Simulation summary

With r2SCAN meta-GGA, we obtain for W on Al's site in alpha-Al2O3 (R-3c) (net spin 3 μB at charge 0 and 2 μB at charge -1) (remark: a lower state was found) a generalized coordinate change ΔQ, charge states 0/-1 of 2.58 amu^½ Å and a maximum atomic displacement between charge states 0 and -1 of 0.17 Å.